Simulation summary

ωB97M-V/SMD//B3LYP-D4 with no outer waters gives [Co(C6H12NO4)(H2O)2]+ in water (distorted octahedral, quartet, ligand bound by 2 alcohol OH, 1 amine N and 1 carboxyl O, protonated at coordinated alcohol O ×2; ligand, in any protonation state: bicinate) an intrinsic atomic orbital charge on Co of 1.40 e, an intrinsic atomic orbital charge on the bicinate ligand of -0.56 e, a mean intrinsic atomic orbital charge per water ligand of 0.08 e, an intrinsic atomic orbital charge on the most positive H of 0.436 e and a spin population on Co of 2.77.